crystal; space group; theory; p type limit above valence band [eV]; n type limit below conduction band [eV]
CaMg3GeN4; Cm; r2SCAN with HSE06 band edges; 0.82; 0.57